{"formula": "Mg2Sn2AsP3", "sg": "C2, no. 5", "xc": "at 0 K, r2SCAN+rVV10", "max. clamped EO coefficient r_ij [pm/V]": 3.58, "clamped Pockels figure of merit n³r maximised over direction [pm/V]": 87.8, "highest ratio of constant-strain n³r to relative permittivity along the field [pm/V]": 8.01}
{"formula": "MgZn2Te3", "sg": "Cc, no. 9", "xc": "at 0 K, r2SCAN", "max. clamped EO coefficient r_ij [pm/V]": 3.86, "highest ratio of constant-strain n³r to relative permittivity along the field [pm/V]": 7.20, "clamped Pockels figure of merit n³r maximised over direction [pm/V]": 67.8}